Computed values

| crystal | space group | case | theory | result |
|---|---|---|---|---|
| MgC2 | P42/mnm | - | r²SCAN+rVV10 | volume 13 Å³/atom |
| Ge3Ni2O8(100) surface | C2/m, no. 12 | 4.7 Å thick film | DFT-PBEsol | surface energy 0.5 J/m2 |
| Au3InSc2 | P-3m1, no. 164 | point defect Au_In^{×}, 36-atom host supercell | DFT-PBEsol | density of states within about 0.4 eV of the Fermi level 0.517 states/eV per atom |
| MoNbO5 | P4/nmm, no. 129 | point defect N_O (next to 1 Nb), sublattice concentration 1/20 | DFT-r2SCAN | lattice constant a 6.963 Å; lattice constant c 4.101 Å; mean distance from the doped site to its nearest neighbour 1.756 Å; change in volume per atom 1.376 % |